Simulation summary

Calculations on a slab model of the tetragonal HfO₂ (100) surface (P42/nmc, free-standing, 5 cation layers) (hkl relative to a 3.6 Å × 3.6 Å × 5.2 Å cell, unpassivated) with r²SCAN+rVV10 (remark: the same calculation in HSE06 missed its lab check; the k-mesh can miss a band edge) yield an IE from the bulk valence band edge (two-face mean) of 6.19 eV.
Calculations on a free-standing (100) film of 6 cation layers cut from polar orthorhombic (Pca21) ZrO2 (polar axis c, with 4 H2O taken up on each face per 26 Å² cell) with HSE06 on r²SCAN+rVV10 geometries (remark: not checked against measurements; some molecules are loosely bound and turn easily; sensitive to the arrangement of H; the k-mesh can miss a band edge) yield an ionization potential (IP) at the face with the higher vacuum level of 8.15 eV, an ionisation energy on the lower-vacuum-level side of 6.58 eV, a depth of the conduction band minimum below the higher of the two surface vacuum levels of 2.54 eV, a lower-vacuum-level-side electron affinity of 0.97 eV and a computed bandgap (counting any surface states) of 5.6 eV.
With r²SCAN+rVV10, we obtain for a slab model of the tetragonal Hf₀.₅Zr₀.₅O₂ (101) surface (P42/nmc, free-standing, 6 cation layers) ((hkl) in the 3.6 × 3.6 × 5.2 Å cell setting, Hf/Zr ordered in alternate planes, 1×2 in-plane supercell, no adsorbates) (remark: the same calculation in HSE06 missed its lab check; the k-mesh can miss a band edge) an IE from the bulk valence band edge (higher-E_vac face) of 7.58 eV and an ionization energy from the bulk VBM at the surface with the lower vacuum level of 7.55 eV.
With r²SCAN+rVV10, we obtain for a free-standing (10-10) film of 6 cation layers cut from wurtzite (P63mc) AlN (2×1 cell, with 2 HF taken up on each face per 31 Å² cell) (remark: the same calculation in HSE06 missed its lab check; sensitive to the arrangement of H; the k-mesh can miss a band edge) an IE from the bulk valence band edge (two-face mean) of 8.48 eV.